First-principles data

We ran PBE on TaP2 (space group C2/m) and found that its formation energy from the elements is -0.71 eV per atom. When tetragonal Bi2Zn (space group I4/mmm) is calculated with r2SCAN, the formation energy from the elements is 0.22 eV per atom. When orthorhombic HfZrSn2O8 (space group C222) is calculated with PBEsol, the formation energy from the elements is -2.62 eV per atom. When orthorhombic CdHgAs4 (space group F222) (1/1 SL) is calculated with PBEsol, the formation energy from the elements is 0.02 eV per atom. When monoclinic tantalum diantimonide (space group C2/m) is calculated with LDA (remark: doubtful: it includes the strain energy of another functional's geometry), the formation energy from the elements is -0.21 eV per atom. When tetragonal Li2SrTaNbO7 (space group P4/mmm) (2/2 SL) is calculated with PBE, the formation energy from the elements is -2.75 eV per atom. We ran PW91 on hexagonal lanthanum scandate (space group P63/mmc) (remark: doubtful: it includes the strain energy of another functional's geometry) and found that its formation energy from the elements is -3.60 eV per atom. When tetragonal molybdic oxide (space group P4/nmm) is calculated with PBEsol, the formation energy from the elements is -1.98 eV per atom. Measurements on MoO3 (orthorhombic MoO3 type, Pnma) find a formation enthalpy of -180.3 kcal/mol (298 K). We ran PET-OMAD-S (machine-learned potential) on trigonal Ga3PAsSb (space group P3m1) and found that its formation energy from the elements is -0.23 eV per atom. We ran PBE+D3(BJ) on a two-dimensional (2D) nanosheet of Al2SeS and found that its formation energy from the elements is -0.73 eV per atom. We ran PET-MAD-S 1.6 (machine-learned potential) on trigonal LiScSeS (space group P3m1) (4/4 SL) and found that its formation energy from the elements is -1.75 eV per atom. We ran PBE on hexagonal zirconium mononitride (space group P63/mmc) and found that its formation energy from the elements is -1.71 eV per atom. Experiment gives ZrN (Fm-3m) a formation enthalpy of -365.5 kJ/mol (298 K). We ran PBEsol on hexagonal CdB (space group P63/mmc) and found that its formation energy from the elements is 0.56 eV per atom. We ran rSCAN on Ag5CuInSn (space group Pmm2) (1 + 1 superlattice) (remark: doubtful: it includes the strain energy of another functional's geometry) and found that its formation energy from the elements is 0.02 eV per atom. When cubic HfZrCo4 (space group F-43m) (1/1 SL) is calculated with LDA, the formation energy from the elements is -0.41 eV per atom. We ran PBEsol on YNi2 (space group Fd-3m) and found that its formation energy from the elements is -0.44 eV per atom.